−2%-strained Al(100) surface at 290 K under an incident Al flux of 3 ML/s by PBE barriers and bonds in kinetic Monte Carlo => log10 of the island density in cm⁻² 13.15, uncovered seed fraction at 1 ML 9.84 %
homoepitaxial Rh(100) film grown at 600 K and 0.05 ML/s by PBE barriers and bonds in kinetic Monte Carlo => log10 of the island density in cm⁻² 12.27, uncovered seed fraction at 1 ML 9.75 %
homoepitaxial Pd(100) film grown at 350 K and 0.003 ML/s by PBE barriers and bonds in kinetic Monte Carlo => log10 of the island density in cm⁻² 12.64, uncovered seed fraction at 1 ML 15.4 %
Pd(100) strained by −2% and exposed to Cu at a flux of 0.5 ML/s at 380 K by PBE barriers and bonds in kinetic Monte Carlo => log10 of the island density in cm⁻² 12.82, uncovered seed fraction at 1 ML 0.724 %